Simulation summary

* CaY2O4 (space group Fd-3m): PBEsol relative permittivity ε_r (electronic contribution, averaged over directions) 3.776, n_avg (long-wavelength limit, mean over directions) 1.943, linear birefringence (e-ray index minus o-ray index) 0.000
* Ag2HgGeS4 (space group I-4): optB88-vdW (remark: doubtful: the gap is so narrow that the bands may be inverted) m_e* 0.05 mₑ
* MgLaYAl (space group F-43m): HSE06 computed bandgap energy 0.0 eV
* ZrTi2SSe5 (space group Cm): optB88-vdW N(E) within ~0.2 eV of E_F 0.203 states/eV per atom
* VAu5 (space group P2/m): HSE06 magnetization M 0.0 μB per atom
* HfWMo2S8 (space group C2): rVV10 cell volume per atom 20 A^3/atom
* rock-salt strontium monosulfide, [111] axis strained by +1.6%, remaining dimensions unchanged: AM05 elastic strain energy 1.863 meV/atom, uniaxial stress σ (positive in tension) 1.362 GPa
* Al2Se2S (space group Cm): LDA (remark: doubtful: it includes the strain energy of another functional's geometry) ΔE_f -0.9 eV/atom